{"formula": "tantalum nitride (100) [Fm-3m]/BaMg2Sb2(10-11) [P-3m1]", "xc": "r2SCAN+rVV10 with HSE06 band edges", "remark": "this method failed a lab check: a barrier's change between two metals on one substrate", "electron barrier [eV]": 0.04, "hole barrier [eV]": 1.12}
{"formula": "Nb2B3(010) [Cmcm] on magnesium fluoride (110) [P42/mnm]", "xc": "r2SCAN+rVV10", "remark": "this method failed a lab check: work of separation", "work of separation [J/m²]": 1.06}
{"formula": "zirconia(001) [P42/nmc] on single-layer molybdenum ditelluride", "xc": "r2SCAN+rVV10", "remark": "this method missed its lab check", "static permittivity of the film's bulk crystal along the normal": 18.1, "electronic permittivity of the film's bulk crystal along the normal": 4.73}
{"formula": "CuPd(110) in contact with C-ended ditungsten carbide (110)", "xc": "r2SCAN+rVV10", "work of separation [J/m²]": 3.25, "work of adhesion (at most twice the metal's surface energy) [J/m²]": 3.25, "contact angle [degrees]": 48, "spacing [Å]": 1.74}
{"formula": "osmium(0001) contact to single-layer bismuth telluride", "xc": "r2SCAN+rVV10", "remark": "the sheet didn't stay whole", "unrelaxed work of separation [J/m²]": 1.349, "spacing [Å]": 2.478, "work function of the contact [eV]": 5.516, "change of vacuum level on adding the sheet [eV]": -1.060}
{"formula": "monolayer MoSe2 on Sb(01-12)", "xc": "r2SCAN+rVV10", "unrelaxed work of separation [J/m²]": 0.356, "spacing [Å]": 3.432, "work function of the contact [eV]": 4.202, "change of vacuum level on adding the sheet [eV]": 0.153}
{"formula": "lithium peroxide (0001) [P63/mmc] on tungsten disulfide (0001) [P63/mmc]", "xc": "r2SCAN+rVV10", "work of separation [J/m²]": 0.40, "shortest distance across [Å]": 2.81, "interface dipole [eV]": -0.86}
{"formula": "holmium arsenide (100) [Fm-3m]/yttrium indium oxide (10-10) [P63cm]", "xc": "r2SCAN+rVV10 with HSE06 band edges", "remark": "this method failed a lab check: a barrier's change between two metals on one substrate; 4f levels left out", "electron barrier [eV]": 0.20, "hole barrier [eV]": 3.38}
{"formula": "interface of gallium nitride with In0.125Al0.25Ga0.625N on In0.125Ga0.875N(0001)", "xc": "HSE06 + SOC", "electron barrier from the first layer into the second [eV]": -0.021, "calculated first layer's gap [eV]": 3.040, "calculated second layer's gap [eV]": 3.146}
{"formula": "HZO(101) [P-1] [baddeleyite (-101)] on arsenic triselenide (010) [P21/c]", "xc": "r2SCAN+rVV10", "work of separation [J/m²]": 0.62, "shortest distance across [Å]": 1.87, "interface dipole [eV]": -0.67}
{"formula": "P63mc InN(10-10) on R-3 CaPdF6(01-12)", "xc": "r2SCAN+rVV10", "work of separation [J/m²]": 1.11, "shortest distance across [Å]": 2.14, "interface dipole [eV]": -1.11}
{"formula": "interface of HgMgTe (Hg content 43.75%) with indium antimonide on InSb(110)", "xc": "HSE06 + SOC", "remark": "this method failed a lab check: barrier for electrons", "electron barrier from the first layer into the second [eV]": -0.423}
{"formula": "monolayer WSi2N4 on 1T-TaSe2", "xc": "r2SCAN+rVV10 with HSE06 band edges", "remark": "this method failed a lab check: a barrier's change between two contacts, against spectra", "electron barrier [eV]": 2.006, "hole barrier [eV]": 0.688}
{"formula": "Cmcm TiSi2(010) on P41212 SiO2(001)", "xc": "r2SCAN+rVV10", "shortest distance across [Å]": 1.90, "interface dipole [eV]": -1.75}
{"formula": "S in place of As or P at the interface of In0.5Ga0.5P on GaAs(001)", "case": "1.56×10¹⁴ per cm²", "xc": "HSE06 hybrid DFT", "segregation energy (from the interior of GaAs) [eV]": -0.18, "segregation energy (from the interior of In0.5Ga0.5P) [eV]": 0.01, "partition energy (inside In0.5Ga0.5P less inside GaAs) [eV]": -0.19}
{"formula": "titanium trialuminide (101) [I4/mmm] on LaCuO2(01-12) [R-3m]", "xc": "r2SCAN+rVV10", "remark": "this method failed a lab check: work of separation", "work of separation [J/m²]": 1.92}
{"formula": "crystalline MoTaC2 on amorphous zirconia, with 7 O/nm² at the interface", "xc": "r2SCAN meta-GGA", "remark": "a learned potential made the glass; this method failed its lab check", "effective work function [eV]": 4.131}
{"formula": "Fm-3m DyH2(111) on C2/c SrSiO3(10-1)", "xc": "r2SCAN+rVV10", "remark": "this method failed a lab check: work of separation", "work of separation [J/m²]": 0.71}
{"formula": "interface of In0.875Al0.125As0.5625Sb0.4375 with In0.5625Al0.4375As0.375Sb0.625 on GaSb(001)", "xc": "HSE06 + SOC", "electron barrier from the first layer into the second [eV]": 0.533, "hole barrier from the first layer into the second [eV]": 0.058, "calculated first layer's gap [eV]": 0.274, "calculated second layer's gap [eV]": 0.865}
{"formula": "substitutional Co on the W site at the WSi2(110)/Si(001) interface", "case": "1.12·10¹⁴ at./cm²", "xc": "HSE06 hybrid DFT", "remark": "another sort of site lies lower; an idealized interface; the same calculation in r2SCAN failed its lab check", "electron barrier [eV]": 0.81, "hole barrier [eV]": 0.34}
{"formula": "zinc germanium phosphide (110) [I-42d] with a Ga2AsP(100) [P-4m2] [zincblende (110)] overlayer", "xc": "r2SCAN+rVV10", "remark": "not checked against measurements", "valence offset (film less substrate) [eV]": 0.13, "conduction offset (film less substrate) [eV]": 0.12}
{"formula": "titanium aluminide (101) [P4/mmm] on lanthanum tantalate (001) [P21/c]", "xc": "r2SCAN+rVV10", "remark": "this method failed a lab check: work of separation", "work of separation [J/m²]": 1.21}
{"formula": "TaNi2(001) [I4/mmm] on thorium oxytelluride (001) [P4/nmm]", "xc": "r2SCAN+rVV10", "shortest distance across [Å]": 2.40, "interface dipole [eV]": 0.38}
{"formula": "MgAg(110) [Pm-3m]/molybdenum diselenide (0001) [P63/mmc]", "xc": "r2SCAN+rVV10 with HSE06 band edges", "remark": "this method failed a lab check: a barrier's change between two metals on one substrate", "electron barrier [eV]": 0.44, "hole barrier [eV]": 0.96}
{"formula": "zinc telluride (110)/tin interface", "xc": "r2SCAN meta-GGA", "interface energy [J/m²]": 0.46}
{"formula": "amorphous Y0.8Al0.2O1.5/gallium arsenide heterojunction", "xc": "dielectric-dependent PBE0", "remark": "a learned potential made the glass; this method failed its lab check", "calculated insulator gap [eV]": 6.095}
{"formula": "2D heterostructure Mo0.5W0.5S2/germanium selenide", "xc": "HSE06 with r2SCAN's spin-orbit shift", "calculated lower sheet's gap [eV]": 1.819, "calculated upper sheet's gap [eV]": 2.051}
{"formula": "silica(01-11) [P3221] with a beryllium oxide (11-20) [P63mc] overlayer", "xc": "r2SCAN+rVV10 with HSE06 band edges", "valence offset (film less substrate) [eV]": -0.44, "conduction offset (film less substrate) [eV]": 1.29}
{"formula": "InAlP2(110)/platinum dibismuthide interface", "xc": "r2SCAN meta-GGA", "interface energy [J/m²]": 0.68}
{"formula": "ruthenium aluminide (110) in contact with strontium fluoride (111)", "xc": "r2SCAN+rVV10 with HSE06 band edges", "electron barrier [eV]": 3.26}
{"formula": "SrMg2As2(10-11) [P-3m1] with an AgCd2GaS4(010) [Pmn21] overlayer", "xc": "r2SCAN+rVV10 with HSE06 band edges", "valence offset (film less substrate) [eV]": -0.89, "conduction offset (film less substrate) [eV]": -0.53}
{"formula": "α-Ga2O3(0001)/vanadium aluminum carbide interface", "xc": "r2SCAN meta-GGA", "interface energy [J/m²]": -2.92}